First-principles data

third intermediate in the aqueous cleavage of the In-O bond of In(OH)2(H2O)-OZn(OH)(H2O)2 (a cluster model of an oxide of In, Ga, Zn or Sn, such as IGZO or ITO) by HF2⁻, 3 further explicit waters, etchant at 1 mol/L, a path on which the metal first binds the new group; at this point: with the bond whole and a new group other than water on the metal / ωB97M-V/SMD//B3LYP-D4 / WBI(In–O_leaving) 0.19 / IAO net charge q(In) of the central atom 1.58 e / q_IAO(leaving O) -0.80 e
InGaZnO4 (space group P2/m, monoclinic), oxygen–silicon complex (O_i–Si_Ga), Ga and Zn ordered in rows, charge -1, C1 symmetry, local vibrational mode: the 2nd highest of 4 / r²SCAN / fraction of the mode's kinetic energy on one O atom 1.66 Å from the defect Si atom 0.34 / proportion of the vibrational mode's kinetic energy localised on the silicon of the defect 0.30 / fraction of the mode's kinetic energy on one O atom 1.70 Å from the defect Si atom 0.19 / proportion of the vibrational mode's kinetic energy localised on the oxygen of the defect 0.11
amorphous HfO2 with 6.7 OH/nm², reaction C3H9Si* + H2O → C3H10OSi + H* at a full inhibitor layer of hexamethyldisilazane (bound by SiMe3(NHSiMe3) + H* → SiC3H9* + SiC3H11N; 2.5 per nm²), 1.19 nm² periodic slab model / ωB97M-V//r2SCAN+rVV10 (remark: r2SCAN+rVV10 missed its lab check on layers' densities and losses; one patch of a glass that a learned potential made) / activation barrier relative to the adsorbed state 2.18 eV / saddle-point energy relative to the isolated reactants 1.16 eV / reaction energy with the products still adsorbed, referenced to the separated reactants -0.34 eV / reaction energy from the separated reactants to the separated products 0.51 eV / desorption energy of the gaseous by-product 0.85 eV
Ir/Ir(111), single adatom at a B-type step with alternating Ir and Zn edge atoms / transition-state theory on RPBE with r2SCAN+rVV10's prefactor (remark: the same calculation in r2SCAN+rVV10 missed its lab check on barriers; the adatom is metastable, as it's lower once it enters or rearranges the surface; the added element's arrangement is assumed) / intralayer hop rate per path on the terrace, 25 °C 320000 s⁻¹ / intralayer hop rate per path on the terrace, 100 °C 7.7e+06 s⁻¹ / intralayer hop rate per path on the terrace, 250 °C 2.9e+08 s⁻¹ / intralayer hop rate per path on the terrace, 400 °C 2.1e+09 s⁻¹
Si–Si bond oxidation in SiH2(OH)-SiF3 (Si cluster model) by aqueous HO2⁻, 3 more waters included explicitly, 1 mol dm⁻³ etchant, oxidation proceeds stepwise / ωB97M-V/C-PCM//B3LYP-D4 (remark: this method missed its lab check) / ΔG_RC relative to isolated reactants (T = 25 °C) -31.9 kJ/mol / free energy of TS1 with respect to the isolated reactants at 25 °C (Si–O formation with 3 H transfers) -5.2 kJ/mol / intermediate Gibbs free energy w.r.t. reactants at infinite separation (unbroken bond, 25 °C) -73.1 kJ/mol / Gibbs free energy of TS2 (Si–O bond formation, Si–Si and O–O bond cleavage, 3 H transfers) relative to the separated reactants at 25 °C -35.3 kJ/mol / ΔG(separated reactants → product complex) at 25 °C -659.8 kJ/mol
C6H6⁺ + Mo + 2e⁻ fragmentation channel of gas-phase Mo(C6H6) under electron ionization / CCSD(T)//ωB97X-D3(BJ) (remark: not checked against measurements; a large triples correction) / thermochemical threshold at 0 K 10.54 eV
a-SiOCN containing 11 at.% H (Si40O40N18C10H14 cell), reaction Si-O + H2O → Si-OH + H-O of one molecule with one Si-O bond, attack at Si bearing 3 O and 1 C, leaving O attached to 2 Si with a bond angle of 172°, at one 1.67 Å bond selected for a low-energy product / r2SCAN+rVV10 (remark: this method missed its lab check on reaction energies; the glass is a bond-switching model) / energy change on reaction, starting from the free gas and the gas-free glass (negative when favoured) -1.16 eV
Zn-Zr co-doped wurtzite AlN with 16.7% Zn and 16.7% Zr on the cation sites, (0001)-oriented film at -2% biaxial strain, single Al32Zn8Zr8N48 special quasirandom structure, monodomain / r2SCAN+rVV10 (remark: not checked against measurements) / e33 1.59 C/m2 / e31 -0.77 C/m2 / e15 -0.50 C/m2 / effective piezoelectric stress coefficient e31,f of a clamped film -1.42 C/m2
imidazole adsorbed on Si(100)-(2×1), with one OH and one H on each dimer, and every OH on the same side of the row, molecular adsorption, coverage 0.85 nm⁻² / r2SCAN+rVV10 / q_ads (Bader, net) 0.07 e / vacuum energy level shift on adsorption -0.43 eV
the aqueous cleavage of the Al-O bond of Al(OH)2(H2O)-OSi(OH)3 (a cluster model of a silicate of Al) by HF with H3O⁺, 3 further explicit waters, etchant at 1 mol/L, its parts already together, a path on which the metal first binds the new group / PBE0-D3(BJ)/SMD//B3LYP-D4 (remark: this method missed its lab check; the metal has fewer neighbors than in many solids, so may react far more easily than its film; the metal may hold too few waters; ωB97M-V's barriers on metals are below measured ones; forms with a further bridge, which can be much lower, were left out) / ΔG‡(25 °C, largest rise from reactants or any earlier minimum) 63.5 kJ/mol / log10 of the pseudo-first-order Eyring rate constant per bond in s⁻¹ at 25 °C and 1 mol/L preassociated etchant 1.7
hydroxylated α-Al2O3(0001) slab bearing 15.3 bridging OH per square nanometer of surface, band of the bend of OH bonded to two Al and Hf (mixed with the skeletal bend at CH bonded to two C; the 3rd highest in wavenumber of 3 such; 3 modes per cell) at the reacting site after the step O-H* + Hf(MeCp)2Me(OMe) → O-Hf(MeCp)2(OMe)* + CH4, slab model with a cell area of 1.4 nm² / GGA-PBEsol (remark: not checked against measurements; the product may have lower forms; rough, from few k-points) / IR intensity per cell summed over both in-plane directions 340 km/mol
asymmetric (2 -3 5)/(-1 0 -1) GB (θ = 104°) in NiSi with the MnP structure / LAK + Landauer transport (remark: the same calculation in r2SCAN missed its lab check on pure metals' clean boundaries; may depend on the cell's size; may not be converged) / ASR (area-specific resistance) 2.01 fΩ m² / mean probability of electron backscattering into the (2 -3 5) grain for incidence from that grain 52.8 % / mean probability of electron backscattering into the (-1 0 -1) grain for incidence from that grain 56.1 % / Landauer conductance divided by cross-sectional area 0.2710 ×10¹⁵ S/m²